Computed values

hexagonal BN(0001)/cubic DyNiSb(110) heterointerface by r²SCAN+rVV10 with HSE06 band edges (remark: 4f levels left out) → ΔEv (BN relative to DyNiSb) -3.78 eV, ΔEc (BN relative to DyNiSb) 1.31 eV
Fm-3m LiI(100) on R3c Ag3AsS3(11-20) by r²SCAN+rVV10 with HSE06 band edges → ΔEv (LiI relative to Ag3AsS3) -0.921 eV, ΔEc (LiI relative to Ag3AsS3) 2.27 eV
Ibam SiS2(010) on Aem2 Bi2TeO5(100) by r²SCAN+rVV10 with HSE06 band edges → ΔEv (SiS2 relative to Bi2TeO5) -0.697 eV, ΔEc (SiS2 relative to Bi2TeO5) 0.0923 eV
hexagonal BN(0001)/rhombohedral RbLuO2(0001) heterointerface by r²SCAN+rVV10 with HSE06 band edges → ΔEv (BN relative to RbLuO2) -4.51 eV, ΔEc (BN relative to RbLuO2) -4.17 eV
orthorhombic BiInO3(100)/tetragonal CaHBr(001) heterointerface, lattice match 2 by r²SCAN+rVV10 with HSE06 band edges → ΔEv (BiInO3 relative to CaHBr) 0.669 eV, ΔEc (BiInO3 relative to CaHBr) -0.646 eV
cubic CaO(100)/cubic OsSi(100) heterointerface by r²SCAN+rVV10 with HSE06 band edges → ΔEv (CaO relative to OsSi) -3.50 eV, ΔEc (CaO relative to OsSi) 1.02 eV
trigonal CaMg2Sb2(0001)/tetragonal BaTiO3(100) heterointerface by r²SCAN+rVV10 with HSE06 band edges → ΔEv (CaMg2Sb2 relative to BaTiO3) 3.38 eV, ΔEc (CaMg2Sb2 relative to BaTiO3) 1.27 eV
R-3m LaCuO2(01-12) on Fm-3m CaSe(100) by r²SCAN+rVV10 with HSE06 band edges → ΔEv (LaCuO2 relative to CaSe) -0.797 eV, ΔEc (LaCuO2 relative to CaSe) 0.174 eV
cubic Si(100)/cubic ZnSe2(100) heterointerface by r²SCAN+rVV10 with HSE06 band edges → ΔEv (Si relative to ZnSe2) -0.345 eV, ΔEc (Si relative to ZnSe2) -0.882 eV
cubic PbTe(100)/cubic In2O3(100) heterointerface by r²SCAN+rVV10 with HSE06 band edges → ΔEv (PbTe relative to In2O3) 2.66 eV, ΔEc (PbTe relative to In2O3) 0.447 eV
Pnma GeS(100) on P4/nmm BiOF(001) by r²SCAN+rVV10 with HSE06 band edges → ΔEv (GeS relative to BiOF) 2.37 eV, ΔEc (GeS relative to BiOF) -0.146 eV
I-42d AgInSe2(101) on P3121 BaZnO2(10-10) by r²SCAN+rVV10 with HSE06 band edges → ΔEv (AgInSe2 relative to BaZnO2) 0.762 eV, ΔEc (AgInSe2 relative to BaZnO2) -2.34 eV